Calculated properties

AM05 run on Bi₂O₂ClBr (P4mm, #99), Pb at the Bi position (site 2 of 2), site fraction 1/8 finished: total magnetization of the cell = 0.930 μ_B, largest local spin magnetic moment μ_spin = 0.120 μ_B